Computed values

## gallium oxide [C2/m], β-Ga2O3 structure, b < c < a, β = 104°, uniaxial compression along [100], all other stress components relaxed
HSE06 on r2SCAN geometries results
remark: not checked against measurements
compressive strength of the perfect crystal (estimated at the strain of the r²SCAN stress peak): 10.7 GPa